DFT results

Ca3AsP2 (space group P-62m), Si substituting for As, 1 in 6; PBEsol; calculated HOMO-LUMO energy gap ΔEHL: 0.000 eV